DFT results

## Na2Sr3US6 in #12
r2SCAN+rVV10 results
effective hole mass m_h parallel to [101]: 6.1 m0

## K3NaSn3Se8 in #125
r2SCAN+rVV10 results
mean K Bader volume: 21.3 Å3
mean Na Bader volume: 10.3 Å3
mean Sn Bader volume: 20.3 Å3
mean Se Bader volume: 38.5 Å3

## Nb5VW2 in I4/mmm
DFT-r2SCAN results
cell volume per atom: 17.0 Å^3/atom

## Y2RhPt3Ga4 in #115
DFT-r2SCAN results
Pt–Ga nearest-neighbor distance: 2.45 Å
Rh–Ga nearest-neighbor distance: 2.48 Å
Y–Pt nearest-neighbor distance: 3.19 Å